compound  case  method  ionization potential [eV]
(110)-oriented thortveitite-type zinc pyrovanadate surface  O-terminated, with O and Zn beneath, from the bulk band edges  DFT-r2SCAN  7.52